Calculated properties

compound  symmetry  system  theory  remark  result
electron-impact ion-pair formation from gas-phase Al(NH₃) giving NH₃⁺ + Al⁻  -  -  CCSD(T)//ωB97X-D3(BJ)  not checked against measurements; a structure keeps a stray imaginary mode  0 K thermochemical threshold energy 10.19 eV
hexagonal gallium nitride  -  hydrogen–fluorine defect pair (Hᵢ–Fᵢ), charge +1, spin 1/2, about C1 symmetry, nucleus: Ga with 4 N at 1.93 to 1.96 Å, 4.32 Å from the atom with the most spin  HSE  a lower, rearranged state exists; the isotropic part lacks core polarization  principal value of A(⁶⁹Ga) closest to zero 11.9 MHz; gallium-69 hyperfine parameter along the principal axis of second-strongest coupling 12.1 MHz; largest-magnitude principal value of the ⁶⁹Ga hyperfine tensor 26.0 MHz
silicon nitride (Si₃N₄)  P6₃/m  beta-Si₃N₄ lattice, stretched by the same strain along two orthogonal axes in (101̄0), thickness free to change  HSE06 on r2SCAN geometries  not checked against measurements  ideal strength under biaxial loading estimated at the strain where the r2SCAN stress–strain curve peaks 44.4 GPa
a-InGaZnO₄ (low density, 4.75 g/cc)  -  Ga atom (neighbours O at 1.79, 1.88 and 1.99 Å; H at 1.56 Å; nearest metal Ga at 3.02 Å; 1.56 Å from the defect) at interstitial H (charge -1; as H on metal; nearest metals Ga at 1.6 Å, Ga at 3.3 Å, Zn at 3.5 Å, Zn at 3.5 Å and Ga at 3.6 Å)  r2SCAN ΔSCF  not checked against measurements; a learned potential made the glass; usually not the lowest form at this charge; includes a lasting rearrangement of the glass; without the cell's charged background, about 0.2 eV higher per unit of positive charge  gallium 2p core-level binding energy minus its mean value in the film without defects -0.73 eV
bixbyite In2O3  Ia-3  Mg on In's site next to Si on In's site, charge 0, on the In site with 6 O at 2.13 to 2.23 Å, atom: Si with 4 O at 1.66 to 1.70 Å, part of the defect  r2SCAN ΔSCF  such values missed their lab check; the frozen core may make Si's shifts 10 to 20% too large  Si 2p binding energy minus that of silicon substituting for indium in charge state +1 -0.84 eV; Si 2p initial-state CLS vs. Si_In (q = +1) -1.15 eV; Si 2p XPS shift due to final-state effects (referenced to silicon substituting for indium in the +1 charge state) 0.31 eV
strontium-substituted HfO₂ in the ferroelectric o-phase (Pca21) with a cation doping level of 6.25%, a compensating vacancy concentration of 3.12% of O sites and sequential dopant filling of adjacent (001) cation layers  -  Hf₃₀Sr₂O₆₂ cell at its equilibrium lattice parameters  GGA-PBEsol  not checked against measurements  polycrystalline bulk modulus in the Hill approximation 200 GPa; polycrystalline shear modulus in the Hill approximation 95 GPa
Hf₀.₅Zr₀.₅O₂/SiO₂ gate stack on Si(001)  -  Si atom (bonded to 3 Si at 2.35 to 2.42 Å; 0.0 Å from the defect's centre; 0.4 Å into the Si from the Si/SiO2 interface at the channel's lower face) at a Si dangling bond (backed by three Si) (charge -1; 0.4 Å into the Si from the Si/SiO2 interface at the channel's lower face) in a stack  r2SCAN ΔSCF on HSE06 geometries  atoms' shifts narrowly missed their lab check; one small model of the interface; the frozen core made Si's shifts 12% too large in test molecules  Si 2p XPS chemical shift from the mean binding energy inside the defect-free silicon -1.38 eV
InP(110) surface carrying 8.2 adsorbed chlorine atoms per nm², with no adsorbates beforehand  -  removal of one surface atom as InCl3(g), simulation cell with a 1.47 nm² cross-section parallel to the surface  HSE06//r2SCAN+rVV10  not checked against measurements; a rebuilt layer, which a real surface needn't reach; an upper bound  lowest-energy removal cost among the sites examined, any ligands taken off the surface 1.70 eV